DFT results

At the DLPNO-CCSD(T)/CBS//B3LYP-D4 plus ωB97M-V/SMD solvation level, the aqueous cleavage of the Si-Si bond of Si(SiH3)(PH2)(OH)-SiH3 (a cluster model of silicon with phosphorus) by OH⁻ (microsolvated by 3 extra waters, 1 mol/L etchant, associative route) (remark: this method missed its lab check) shows a Gibbs energy barrier at 25 °C (largest rise from the reactants or any minimum reached first) of 68.6 kJ/mol and a log10 of the Eyring rate per bond in s⁻¹ (25 °C, 1 mol/L of etchant) of 0.8.
At the r2SCAN-D4/SMD//B3LYP-D4 level, HF-mediated Ge–O bond scission in the GeO2 model cluster GeCl2(OH)-OGeH3 in water (microsolvated by 3 extra waters, 1 mol/L etchant, associative route) (remark: this method missed its lab check; the vibrations don't confirm a saddle) shows a Gibbs energy barrier at 25 °C (largest rise from the reactants or any minimum reached first) of 38.4 kJ/mol and a log10 of the Eyring rate per bond in s⁻¹ (25 °C, 1 mol/L of etchant) of 6.1.
At the r2SCAN-D4/SMD//B3LYP-D4 level, Ge–Si bond cleavage in GeF3-SiH3 (a cluster model of SiGe) by F⁻ in aqueous solution (microsolvated by 3 extra waters, 1 mol/L etchant, associative route) (remark: this method missed its lab check; ωB97M-V's barriers for Ge and SiGe are far above those from measured etch rates) shows a Gibbs energy barrier at 25 °C (largest rise from the reactants or any minimum reached first) of 135.0 kJ/mol and a log10 of the Eyring rate per bond in s⁻¹ (25 °C, 1 mol/L of etchant) of -10.9.
According to ωB97M-V/SMD//B3LYP-D4, the aqueous cleavage of the Si-Si bond of Si(OH)-Si across the dimer of a nine-atom cage cut from Si(100) and capped with H (a cluster model of silicon) by F⁻ (microsolvated by 3 extra waters, 1 mol/L etchant, associative route) (remark: this method missed its lab check) has a Gibbs energy barrier at 25 °C (largest rise from the reactants or any minimum reached first) of 72.9 kJ/mol, a log10 of the Eyring rate per bond in s⁻¹ (25 °C, 1 mol/L of etchant) of 0.0 and a log10 of the second-order Eyring rate constant per bond in L mol⁻¹ s⁻¹ (25 °C, dilute limit) of 0.0.
At the ωB97M-V/C-PCM//B3LYP-D4 level, the aqueous cleavage of the B-N bond of B(OH)2-NHSiH3 (a cluster model of SiBN) by water (helped by H3PO4) (3 further explicit waters, etchant at 1 mol/L, associative path) (remark: this method missed its lab check) shows a Gibbs energy barrier at 25 °C (largest rise from the reactants or any minimum reached first) of 72.3 kJ/mol and a log10 of the Eyring rate per bond in s⁻¹ (25 °C, 1 mol/L of etchant) of 0.1.
At the PBE0-D3(BJ)/SMD//B3LYP-D4 level, the aqueous oxidation of the Si-Si bond of SiH2(OH)-Si(SiH3)(GeH3)2 (a cluster model of SiGe) by peracetic acid (microsolvated by 3 additional H2O, c(etchant) = 1 mol/L, oxidation in multiple steps) (remark: this method missed its lab check) shows a Gibbs energy barrier at 25 °C (largest rise from the reactants or any minimum reached first) of 79.7 kJ/mol and a log10 of the Eyring rate per bond in s⁻¹ (25 °C, 1 mol/L of etchant) of -1.2.
According to ωB97M-V/SMD//B3LYP-D4, the cleavage of the Si–O bond in the borosilicate glass model cluster Si(OH)3-OB(OH)2 by aqueous H3PO4 (microsolvated by 3 extra waters, 1 mol/L etchant, associative route) (remark: this method missed its lab check) has a Gibbs energy barrier at 25 °C (largest rise from the reactants or any minimum reached first) of 62.3 kJ/mol, a log10 of the Eyring rate per bond in s⁻¹ (25 °C, 1 mol/L of etchant) of 1.9 and a log10 of the second-order Eyring rate constant per bond in L mol⁻¹ s⁻¹ (25 °C, dilute limit) of 1.9.
At the LC-ωPBE-D3(BJ)/SMD//B3LYP-D4 level, Zr–O bond cleavage in Zr(OH)3-OZr(OH)3 (a cluster model of ZrO2) by F⁻ in aqueous solution (3 additional explicit water molecules, 1 M etchant, pathway in which the metal first binds the incoming group) (remark: this method missed its lab check; the metal has fewer neighbors than in many solids, so may react far more easily than its film; the metal may hold too few waters; ωB97M-V's barriers on metals are below measured ones; forms with a further bridge, which can be much lower, were left out) shows a Gibbs energy barrier at 25 °C (largest rise from the reactants or any minimum reached first, even off the path) of 50.6 kJ/mol and a log10 of the Eyring rate per bond in s⁻¹ (25 °C, 1 mol/L of etchant) of 3.9.
At the ωB97M-V/SMD//B3LYP-D4 level, the aqueous reaction Si(NH2)F2-NHSiH3 + HF + H3O⁺ (Si–N cleavage, silicon nitride cluster model) (associative alternative to the most favorable pathway found, 1 M etchant as a preformed complex, 3 added explicit waters) (remark: this method missed its lab check; ωB97M-V's Si-N barriers are far below those from measured etch rates) shows a Gibbs energy barrier at 25 °C (largest rise from the reactants or any minimum reached first) of 50.1 kJ/mol.
According to LC-ωPBE-D3(BJ)/SMD//B3LYP-D4, the aqueous reaction of H2SO4 with Si(NHSiH3)2F–NHSiH3 (a molecular model of silicon nitride) to cleave the Si–N linkage (associative alternative to the most favorable pathway found, 1 M etchant as a preformed complex, 3 added explicit waters) (remark: this method missed its lab check; ωB97M-V's Si-N barriers are far below those from measured etch rates) has a Gibbs energy barrier at 25 °C (largest rise from the reactants or any minimum reached first) of 47.7 kJ/mol.
According to ωB97M-V/C-PCM//B3LYP-D4, the aqueous cleavage of the Si-O bond of Si(CH2Cl)(OH)2-OSiH3 (a cluster model of a low-k film or a silane's monolayer) by HF with H3O⁺ (3 further explicit waters, etchant at 1 mol/L, its parts already together, a second alternative to the lowest path found, associative path) (remark: this method missed its lab check; the vibrations don't confirm a saddle) has a Gibbs energy barrier at 25 °C (largest rise from the reactants or any minimum reached first) of 72.1 kJ/mol.
At the ωB97M-V/SMD//B3LYP-D4 level, the aqueous oxidation of the Si-Sn bond of SiH2(OH)-SnH3 (a cluster model of SiGeSn) by H2O2 (3 further explicit waters, etchant at 1 mol/L, multistep oxidation) (remark: this method missed its lab check; a lower path may exist) shows a Gibbs energy barrier at 25 °C (largest rise from the reactants or any minimum reached first) of 82.4 kJ/mol, a log10 of the Eyring rate per bond in s⁻¹ (25 °C, 1 mol/L of etchant) of -1.7 and a log10 of the second-order Eyring rate constant per bond in L mol⁻¹ s⁻¹ (25 °C, dilute limit) of -1.7.
According to r2SCAN-D4/SMD//B3LYP-D4, the reaction of Si(OSiH3)3–OH (model compound for SiO2) with HF and the H3O⁺ ion that cleaves the Si–O linkage in water (associative alternative to the most favorable pathway found, 1 M etchant as a preformed complex, 3 added explicit waters) (remark: this method missed its lab check) has a Gibbs energy barrier at 25 °C (largest rise from the reactants or any minimum reached first) of 73.0 kJ/mol.
According to PBE0-D3(BJ)/SMD//B3LYP-D4, the aqueous cleavage of the Si-O bond of Si(OH)3-OCH3 (a cluster model of deposited SiO2) by HF2⁻ (plus 3 explicit H2O, etchant conc. 1 M, proceeding associatively on a path other than the lowest found) (remark: this method missed its lab check) has a Gibbs energy barrier at 25 °C (largest rise from the reactants or any minimum reached first) of 64.0 kJ/mol.
According to ωB97M-V/C-PCM//B3LYP-D4, NH3-mediated Ti–O bond scission in the TiO2 model cluster Ti(OH)3-OTi(OH)3 in water (3 additional explicit water molecules, 1 M etchant, pathway in which the metal first binds the incoming group) (remark: this method missed its lab check; the metal has fewer neighbors than in many solids, so may react far more easily than its film; the metal may hold too few waters; ωB97M-V's barriers on metals are below measured ones; forms with a further bridge, which can be much lower, were left out) has a Gibbs energy barrier at 25 °C (largest rise from the reactants or any minimum reached first) of 57.0 kJ/mol and a log10 of the Eyring rate per bond in s⁻¹ (25 °C, 1 mol/L of etchant) of 2.8.
At the r2SCAN-D4/SMD//B3LYP-D4 level, Ga-O bond cleavage by H3PO4 in aqueous solution in Ga(OH)2(H2O)-OZn(OH)(H2O)2 (a cluster model for In, Ga, Zn or Sn oxides such as IGZO or ITO) (3 additional explicit water molecules, 1 M etchant, pathway in which the metal first binds the incoming group) (remark: this method missed its lab check; the metal has fewer neighbors than in many solids, so may react far more easily than its film; the metal may hold too few waters; ωB97M-V's barriers on metals are below measured ones; forms with a further bridge, which can be much lower, were left out) shows a Gibbs energy barrier at 25 °C (largest rise from the reactants or any minimum reached first) of 41.9 kJ/mol and a log10 of the Eyring rate per bond in s⁻¹ (25 °C, 1 mol/L of etchant) of 5.5.